DFT results

Pb2O3(10-1)/LaYO3(100) heterojunction; r2SCAN+rVV10 with HSE06 band edges; barrier height for holes going from Pb2O3 to LaYO3: 0.503 eV; barrier height for electrons going from LaYO3 to Pb2O3: -3.86 eV
KCl(100)/InAs(110) heterojunction, lattice match 2; r2SCAN+rVV10 with HSE06 band edges; barrier height for holes going from KCl to InAs: -3.08 eV; barrier height for electrons going from InAs to KCl: 3.23 eV
TcP3(100)/BiGaO3(001) heterojunction; r2SCAN+rVV10 with HSE06 band edges; barrier height for holes going from TcP3 to BiGaO3: 1.81 eV; barrier height for electrons going from BiGaO3 to TcP3: -0.185 eV
Fm-3m NaI(100) on Pnma BaI2(001); r2SCAN+rVV10 with HSE06 band edges; barrier height for holes going from NaI to BaI2: -0.285 eV; barrier height for electrons going from BaI2 to NaI: 0.287 eV
LaOBr(001)/Ba2SnO4(001) heterojunction; r2SCAN+rVV10 with HSE06 band edges; barrier height for holes going from LaOBr to Ba2SnO4: -2.73 eV; barrier height for electrons going from Ba2SnO4 to LaOBr: -2.13 eV
CaF2(111)/Si(111) heterojunction, lattice match 3; r2SCAN+rVV10 with HSE06 band edges; barrier height for holes going from CaF2 to Si: -5.86 eV; barrier height for electrons going from Si to CaF2: 2.52 eV; vs lab value: the interface of Si with CaF2: conduction band offset 2.3 eV (CaF2's edge is the higher, film, (111) face, XPS)
MgTe(10-10)/PbTi3O7(001) heterojunction, lattice match 2; r2SCAN+rVV10 with HSE06 band edges; barrier height for holes going from MgTe to PbTi3O7: 0.934 eV; barrier height for electrons going from PbTi3O7 to MgTe: 0.760 eV
F-43m CdS(110) on P-3m1 TiS2(0001); r2SCAN+rVV10 with HSE06 band edges; barrier height for holes going from CdS to TiS2: -0.411 eV; barrier height for electrons going from TiS2 to CdS: 1.09 eV